At the LDA level, Sc<sub>2</sub>LaS<sub>4</sub>I [P4/mmm] (uniaxial [100] strain of -2%) shows a volume per atom of 28.9 Å^3/atom.

According to CHGNet 0.3.0 (machine-learned potential), K2CoPdF6 [P4/mmm] has a second-order elastic constant C<sub>11</sub> of 108.9 GPa, a second-order elastic constant C<sub>12</sub> of 30.17 GPa, a second-order elastic constant C<sub>13</sub> of 29.44 GPa, a second-order elastic constant C<sub>33</sub> of 116.9 GPa and a second-order elastic constant C<sub>44</sub> of -13.19 GPa.